When Ni4Si3Sn in R3 is calculated with PBE, the enthalpy of formation is -0.2 eV/atom.

When NbO4Ti in Cmmm is calculated with r2SCAN (remark: doubtful: it includes the strain energy of another functional's geometry), the enthalpy of formation is -3.0 eV/atom.

When Br8Ca5Cl2 in P4/n is calculated with r2SCAN+rVV10, the enthalpy of formation is -2.5 eV/atom.

When Ge3Sb4 in P31c is calculated with LDA, the enthalpy of formation is 0.2 eV/atom.

We ran r2SCAN on C2GeTa in P3m1 (P3m1 order with 12% unlike pairs) and found that its enthalpy of formation is 0.1 eV/atom.

We ran PBE+D3(BJ) on HAsSe3 in R-3 and found that its enthalpy of formation is 0.2 eV/atom.

We ran MACE-MPA-0 (machine-learned potential) on NbS2 in I41/a (remark: doubtful: it relaxed to a cell whose proportions differ from the given one's by over 8%) and found that its enthalpy of formation is -0.9 eV/atom. Experimentally, NbS2 (phase not stated) has a formation enthalpy of -356 kJ/mol, or -1.23 eV/atom (298.15 K).

We ran LDA on CdSSeZn in R3m and found that its enthalpy of formation is -0.7 eV/atom.

When AlIn3O6 in R-3 (R3 order with 12% unlike pairs) is calculated with LDA, the enthalpy of formation is -2.3 eV/atom.

We ran MACE-MPA-0 (machine-learned potential) on InN4Nb3 in Pm-3m and found that its enthalpy of formation is -0.5 eV/atom.

When Pt3Ag3SnSb in Pmm2 is calculated with PBE, the enthalpy of formation is -0.1 eV/atom.

When HfNiSi in F-43m is calculated with r2SCAN, the enthalpy of formation is -0.9 eV/atom.

When AlAs2Bi2GaIn2 in Pmm2 is calculated with PBEsol, the enthalpy of formation is 0.0 eV/atom.

When C2Ge2Si3Zr in P3m1 is calculated with PBE, the enthalpy of formation is 0.1 eV/atom.

We ran SevenNet-0 (machine-learned potential) on La2ScLuO6 in Pm and found that its enthalpy of formation is -3.5 eV/atom.

We ran RPBE on Ge3Mo2Si in Amm2 and found that its enthalpy of formation is -0.1 eV/atom.